Computed values

rev-vdW-DF2 predicts that a neutral P-on-As antisite defect (site 3 of 6) in Al₇PAs₆ (space group R3m, No. 160) (56-atom cell) has a computed maximum gap around the Fermi energy of 1.405 eV and a computed ε(lowest unoccupied) − ε(highest occupied) of 1.405 eV.
GGA-PBEsol predicts that a Pd dopant on a Pt site (5-fold site) in MoPt₂Si₃ (space group Pmc2₁, No. 26) (25% Pd) has a mean density of states in a window of roughly ±0.4 eV centred on EF of 0.217 states/eV per atom.
GGA-PBEsol gives niobium(IV) oxide (space group C2/m, No. 12) a minimum nearest-neighbour distance of 1.786 Å.
GGA-PBE gives Cs₂LaYZn₂Te₆ (space group C2/m, No. 12) a computed band gap of 1.53 eV.
LDA gives the (110) face of tetragonal AGS (8.2 Å film) an EA of 4.56 eV.
HSE06@PBE gives the (110) face of cubic zinc telluride (8.7 Å film) a computed smallest direct gap of 2.530 eV. In experiments on bulk ZnTe (zincblende, F-43m), the band gap is 2.3 eV.
PBE+D3(BJ) predicts that the (0001) face of CdIn₃ (space group P6₃/mmc, No. 194) (13.5 Å film) (remark: doubtful: it includes the strain energy of another functional's geometry) has a surface energy σ of 0.57 J/m2.
RPBE+D3 predicts that the (110) face of zinc-blende cadmium(II) oxide (10.9 Å film) (remark: doubtful: it includes the strain energy of another functional's geometry) has a surface energy σ of 0.91 J/m2. In the lab, CdO (Fm-3m) shows a mean surface energy of 0.5 J/m² (rough surface enthalpy from heat of dissolution of powder, heat of solution calorimetry).
GGA-PBE predicts that a neutral O interstitial defect in alpha′-Ag₃In (space group Pm3̄m, No. 221) (32-atom cell) has a greatest distance moved by any host atom of 0.249 Å.
PW91 gives BaCuP (space group P63/mmc) (remark: doubtful: it includes the strain energy of another functional's geometry) a formation enthalpy of -0.83 eV per atom.
r2SCAN+rVV10 predicts that S substituting for N (next to 6 Sc) in Sc2InN3 (space group P-3m1) (1 in 12) has a substitutional energy of 1.54 eV.
SCAN gives the (112̄0) face of magnesium germanium nitride (space group P3m1, No. 156) (8.0 Å film) (remark: doubtful: it includes the strain energy of another functional's geometry) a surface energy σ of 1.32 J/m2.